formula; symmetry; method; Young's modulus E [GPa]
Sr3Ca2Pt4Zn2P6; P-3m1; DFT (r2SCAN); 111